Q: What does r²SCAN give for Ta_Hf in ordered Hf0.5Zr0.5O2 (P-1, No. 2) (alloy with ordered site occupancies)?
A: The Bader charge of the Ta atom in charge state +1 is 3.04 e, the Bader charge of the Ta atom in charge state 0 is 2.69 e and the Bader charge of the Ta atom in charge state -1 is 2.38 e.